Computed values

MoTa$_{7}$ (I4/mmm, No. 139), +1.5% biaxial strain in the (001) plane by DFT (LDA) => calculated E$_{gap}$ 0.00 eV
CSe$_{2}$ (P4$_{2}$/mnm, No. 136), at 4.5 GPa by HSE06+D3 (remark: doubtful) => hole effective mass (harmonic mean over directions) 0.470 m0
Li2MnBr5 (Cm) by vdW-DF-cx => maximum site-projected spin moment 3.734 μB
Ti2CoNiSi2 (R3m), +2% biaxial strain in the (0001) plane by PBEsol+DMFT => max. long-lived d moment (PM state) 0.106 μB, maximum instantaneous local moment of a d shell 1.621 μB, quasi-particle mass in units of the bare band mass 1.136